Simulation summary

SevenNet-l3i5 (machine-learned potential) gives InBN2 (R3m, No. 160) (remark: without LO-TO splitting) a top optical phonon of 1144 cm-1.

DFT-LDA gives cesium lead iodide dibromide (CsPbIBr2) (P4/mmm, No. 123) (remark: without LO-TO splitting) a top optical phonon of 105 cm-1.

MACE-MPA-0 (machine-learned potential) predicts that MoPb2 (I4/mmm, No. 139) (remark: without LO-TO splitting) has a top optical phonon of 137 cm-1.

PET-OMat-S (machine-learned potential) predicts that In2Al2GaP5 (C2, No. 5) (remark: without LO-TO splitting) has a top optical phonon of 420 cm-1.

PW91 predicts that Fe3Sn (Pm-3m, No. 221) (remark: without LO-TO splitting) has a top optical phonon of 250 cm-1.

r²SCAN+D3(BJ)-ATM gives Ca2H3PO6 (P-62m, No. 189) (remark: without LO-TO splitting) a top optical phonon of 3875 cm-1.

DFT (PBE) predicts that Sc4InAlN6 (C2/m, No. 12) (remark: without LO-TO splitting) has a top optical phonon of 662 cm-1.

DFT-LDA gives TiMoS4 (P-6m2, No. 187) (remark: without LO-TO splitting) a top optical phonon of 449 cm-1.

CHGNet 0.3.0 (machine-learned potential) predicts that C54 niobium disilicide (remark: without LO-TO splitting) has a top optical phonon of 283 cm-1.

rigid-ion Morse (force field) gives BaCaSn2O6 (Fm-3m, No. 225) (remark: without LO-TO splitting) a top optical phonon of 874 cm-1.

MACE-MPA-0 (machine-learned potential) predicts that Li5SbO (F-43m) (on the lattice of Li5BiO) (remark: without LO-TO splitting) has a top optical phonon of 757 cm-1.

DFT (PBE) predicts that Cu2SbBr (R-3m) (remark: without LO-TO splitting) has a top optical phonon of 169 cm-1.